HSE06 gives cubic Na₃SbSe₄ a theoretical VBM–CBM gap of 1.99 eV.
r2SCAN predicts that tetragonal Mg₃Au (I4̄, #82) has a theoretical VBM–CBM gap of 0.00 eV.